crystal	case	functional	remark	result
free-standing (0001) La2O3 slab (hexagonal, P-3m1) comprising 6 cation layers	hkl referred to a 3.9×3.9×6.1 Å cell, p(2×2) surface cell, clean surfaces, 2 Sr substituting La and 1 O vacancy per 53 Å², dopants in cation layer 2	r²SCAN+rVV10	not checked against measurements; the k-mesh can miss a band edge	ionization energy of the surface near the dopants 5.65 eV; ionization energy at the surface far from the dopants 5.46 eV; surface electron affinity on the side of the slab closer to the dopants 2.01 eV; electron affinity of the far surface 1.83 eV; calculated band-gap energy (counting any surface states) 3.6 eV
slab model of the antipolar orthorhombic Pbca Hf0.5Zr0.5O2 (011) surface (free-standing, 8 cation layers)	hkl relative to a 10.0 Å × 5.2 Å × 5.1 Å cell, alternating Hf and Zr cation planes, each surface covered with 3 H2O per 73 Å² cell	r²SCAN+rVV10	not checked against measurements; sensitive to the arrangement of H; the k-mesh can miss a band edge	surface ionization potential on the side where the vacuum level lies higher 6.79 eV; depth of the valence band maximum below the lower of the two surface vacuum levels 6.67 eV; electron affinity Eea of the termination with the higher vacuum energy 2.36 eV; χ (surface with lower E_vac) 2.25 eV; calculated band-gap energy (counting any surface states) 4.4 eV
free-standing rutile (P42/mnm) GeO2(110) slab with 4 cation layers	2×1 slab model with a 36 Å² cross section, 4 HF added to each of its two faces	one-shot HSE06 on r²SCAN+rVV10 orbitals and geometries	this method missed its lab check; some molecules are loosely bound and turn easily; sensitive to the arrangement of H; the k-mesh can miss a band edge	depth of the bulk valence band maximum below the average of the two surface vacuum levels 9.39 eV
a free-standing (001) film of 3 cation layers cut from polar orthorhombic (Pca21) ZrO2	polar axis c, bare	r²SCAN+rVV10	not checked against measurements; it may have no barrier to the lower form; only metastable; the k-mesh can miss a band edge	ionization energy at the positive polar face 5.03 eV; ionization potential (IP) of the negative polar face 7.28 eV; electron affinity of the positive polar surface 2.30 eV; electron affinity E_vac − EC on the side with negative bound polarization charge 4.55 eV; calculated band-gap energy (counting any surface states) 2.7 eV